First-principles data

## tetragonal AgAuHf (space group #129), substitutional Ni on the Au site (Ni_Au), 1 out of 8
MS-B86bl results
remark: doubtful: it includes the strain energy of another functional's geometry
substitution energy: 0.77 eV

## rhombohedral Ba2CuIr (space group #160), substitutional Pt on the Cu site (Pt_Cu), 1 out of 7
SevenNet-l3i5 (machine-learned potential) results
substitution energy: -0.85 eV

## monoclinic Ge3Mo2Si3W (space group #8), substitutional Nb on the Mo site (Nb_Mo) (next to 6 Ge and 4 Si), 1 out of 6
SevenNet-0 (machine-learned potential) results
substitution energy: 0.10 eV

## tetragonal MgN2Ta (space group #141), substitutional O on the N site (O_N), 1 out of 16
MACE-MPA-0 (machine-learned potential) results
substitution energy: -1.99 eV

## 9R-BaO3Ru, substitutional Pb on the Ru site (Pb_Ru) (site 2 of 2), 1 out of 6
r2SCAN+SOC results
remark: doubtful: it includes the strain energy of another functional's geometry
substitution energy: 2.23 eV

## hexagonal Mg9Si5 (space group #176), substitutional Mo on the Mg site (Mo_Mg) (11-fold site), 1 out of 18
PET-OMat-S (machine-learned potential) results
substitution energy: 1.06 eV

## tetragonal FeGa3 (space group #136), substitutional Ta on the Fe site (Ta_Fe), 1 out of 8
DFT (PBEsol) results
substitution energy: 2.27 eV

## C15 Cr2Nb (space group #227), substitutional Sn on the Cr site (Sn_Cr), 1 out of 16
DFT (PBEsol) results
substitution energy: 0.32 eV